Simulation summary

Compound	Symmetry	Case	Functional	D(E) averaged from about 0.4 eV below to about 0.4 eV above EF [states/eV per atom]
NbTe5	Cmcm	neutral Te vacancy (6-fold site), 36-atom cell	rVV10	0.527
AuCu2	I4/mmm	-	MVS	0.290
Ba2ZnSi3	Fmmm	neutral missing Ba atom (V_Ba) (next to 8 Si and 4 Zn), supercell size: 24 atoms	r2SCAN	0.299
Y8GaSe4S3	R-3m	Se-site I (I_Se) (site 2 of 2), 25% I-doped	WC	0.372